When substitutional Sm on the La site (SmLa) in alpha-lanthanum sesquisulfide (Wyckoff site 4c, atomic coordinates 0.26, 0.25, 0.96) is calculated with r²SCAN+rVV10 with HSE06 band edges, the unpaired electrons outside 4f shells (charge +1) is 1 and the unpaired electrons outside 4f shells (charge 0) is 0.00. When substitutional P on the Si site (PSi) in NaLi3SiO4 (space group I4_1/a, #88) is calculated with r²SCAN with HSE06 band edges (remark: further charges may be stable), the unpaired electrons (charge +1) is 0.00 and the unpaired electrons (charge 0) is 1. We ran HSE06 on Mg on Lu's site in Lu2WO6 (space group P212121) (site 4a at 0.01 0.1 0.47) and found that its transition level above valence band (+1/-1) is 1.13 eV and its transition level below conduction band (+1/-1) is 3.83 eV. When a (110)-oriented intermetallic HoHg surface (space group Pm-3m, #221) (outermost layer HoHg, subsurface HoHg) is calculated with r²SCAN, the work function is 3.68 eV. When a disordered solid solution of NixFe1−xTiO3 (x = 0.25) (space group R-3, #148) is calculated with r²SCAN+U, the formation energy is -2.56 eV/atom. When F on O's site in ZnV2O6 (space group Pbcn) (site 8d at 0.25 0.36 0.4) is calculated with r²SCAN with HSE06 band edges (remark: further charges may be stable), the zero phonon line (hole capture at charge 0) is 2.78 eV, the relaxation energy (hole capture at charge 0) is 0.57 eV, the mean phonon energy (hole capture at charge 0) is 79 meV, the lower bound on the Huang Rhys factor (hole capture at charge 0) is 7.3, the classical barrier to nonradiative capture (hole capture at charge 0) is 2.11 eV and the emission peak if radiative (hole capture at charge 0) is 2.20 eV. We ran r²SCAN on a (011)-oriented wurtz-kesterite Ag2FeSiS4 surface (outermost layer a half-occupied layer of Ag, subsurface S, from the bulk band edges) and found that its electron affinity is 4.68 eV. When a (001)-oriented manganese gallium selenide surface (space group P-42m, #111) (outermost layer a half-occupied layer of Mn, subsurface 2 Se) is calculated with r²SCAN+rVV10, the outer atoms move out from slab middle (Mn) is -2.62 Å. When a disordered solid solution of MgxCr1−xO (x = 0.75) (space group Fm-3m, #225) is calculated with r²SCAN (remark: The cell didn't keep the structure that is given, since it was strained by 5%, so its values are those of a distorted form), the formation energy is -2.62 eV/atom. We ran r²SCAN on the (010) facet of sodium neodymium osmium oxide NaNd2OsO6 (space group P2_1/c, #14) (outermost layer O, subsurface O and Nd) and found that its outer atoms move out from slab middle (O) is -0.25 Å. When the (0001) surface of Ag3MnSc3S8 (space group R-3m) (ending in half a plane of Ag over 4 S, from the bulk band edges) is calculated with HSE06, the electron affinity is 4.11 eV. We ran HSE06 on a (010)-oriented barium dititanate surface (space group Pnma, #62) (outermost layer BaTi2O5, subsurface BaTi2O5, from the bulk band edges) and found that its ionization potential is 6.58 eV. When the (110) surface of NaInGe2O6 (space group C2/c) (ending in O over InO) is calculated with r²SCAN, the surface energy is 0.90 J/m2. When an interstitial H atom (H_i) in calcium titanium oxide Ca3Ti2O7 (space group Cmc2_1, #36) (at the allowed chemical potentials that minimize its formation energy) is calculated with r²SCAN with HSE06 band edges, the formation energy with Fermi level in mid gap is 0.05 eV. We ran HSE06 on the F-N pair (FO–NO) in monoclinic zirconium dioxide (space group P2_1/c, #14) and found that its metastable transition level above valence band (+4/+3) is 1.18 eV, its metastable transition level below conduction band (+4/+3) is 4.03 eV, its metastable transition level above valence band (+3/+2) is 1.73 eV, its metastable transition level below conduction band (+3/+2) is 3.47 eV, its metastable transition level above valence band (+2/+1) is 1.82 eV and its metastable transition level below conduction band (+2/+1) is 3.38 eV. When the (10-12) surface of Ba3Hf2TiO9 (space group P-3m1) (ending in half a plane of O over Ba3Hf2TiO3) is calculated with r²SCAN, the surface energy is 1.53 J/m2. We ran r²SCAN with HSE06 band edges on a Sn monovacancy (VSn) in hafnium tin oxide HfSnO4 (space group Cmmm, #65) (at the allowed chemical potentials that minimize its formation energy) and found that its formation energy with Fermi level at valence band top (charge -3) is 12.69 eV and its formation energy with Fermi level at valence band top (charge -4) is 14.54 eV. We ran r²SCAN on a (100)-oriented H-type lanthanum disilicate surface (outermost layer O, subsurface Si, O, LaO, La, 6 O, LaSi, 2 Si and O) and found that its surface energy is 0.77 J/m2. We ran HSE06 on the vacancy-H pair (V_Ge–H_i) in rutile germania (remark: v_Ge–H_i can rearrange into a lower defect; v_Ge(-4) may not be converged; v_Ge can rearrange into a lower defect) and found that its binding energy (positive if they attract) (Fermi level at the conduction band's bottom) is 3.46 eV. When Zn on Ga's site next to a vacancy of Ga in CuAu-I ordered InGaAs2 (space group P-4m2) (an ordered alloy) is calculated with HSE06 (remark: Zn_Ga–v_Ga(-1) can rearrange into a lower defect; Zn_Ga–v_Ga can rearrange into a lower defect), the net spin moment (charge -1) is 1 μB. We ran HSE06 on the (001) facet of příbramite (copper antimony diselenide) (outermost layer CuSe, subsurface Se, from the bulk band edges) and found that its ionization potential is 5.90 eV. In experiments on CuSbSe2 (Pnma), the ionisation energy is 4.88 eV (hydrazine solution-processed film). We ran r²SCAN+rVV10 with HSE06 band edges on a K monovacancy (VK) in potassium aluminum arsenide K3Al2As3 (space group P2_1/m, #11) (2e site at (0.36, 0.25, 0.93), most favorable growth conditions for the defect) (remark: further charges may be stable) and found that its formation energy with Fermi level in mid gap is -0.09 eV. When a (100)-oriented intermetallic YScPd surface (space group Pnma, #62) (outermost layer Pd, subsurface Sc) is calculated with r²SCAN, the tensile surface stress averaged over directions is 0.8 N/m. We ran r²SCAN+rVV10 with HSE06 band edges on the Te self-interstitial (Te_i) in BiSbTe3 (space group P2/m, #10) (at the allowed chemical potentials that minimize its formation energy) and found that its formation energy with Fermi level at valence band top (charge +4) is 1.47 eV, its formation energy with Fermi level at valence band top (charge +3) is 1.72 eV, its formation energy with Fermi level at valence band top (charge +2) is 2.16 eV, its formation energy with Fermi level at valence band top (charge +1) is 1.95 eV, its formation energy with Fermi level at valence band top (charge 0) is 1.80 eV and its formation energy with Fermi level at valence band top (charge -1) is 2.75 eV.